{"formula": "MgFe3C2", "sg": "P6/mmm, #191", "xc": "DFT-PBE", "net spin moment [Bohr magnetons per atom]": 0.01}
{"formula": "MnPS3", "sg": "C2/m, #12", "xc": "DFT-PBE", "net spin moment [Bohr magnetons per atom]": 0.00}
{"formula": "half-Heusler LuNiBi", "case": "cell parameters taken from MgNiBi", "xc": "PW91", "net spin moment [Bohr magnetons per atom]": 0.00}
{"formula": "Fe2O3", "sg": "R-3c, #167", "case": "(0001) plane strained biaxially by -1%", "xc": "DFT-PBEsol", "net spin moment [Bohr magnetons per atom]": 0.40, "observed": "unstrained Fe2O3 (α (hematite), R-3c): saturation moment per atom 0.002 μB (in a saturating field, along perpendicular to [111], weak ferromagnetic moment of canted antiferromagnet)"}